First-principles data

With r2SCAN+rVV10, we obtain for a neutral selenium vacancy in Sr3LaAsTe2Se (#160) a change of the net moment by a vacancy of 0.00 μB.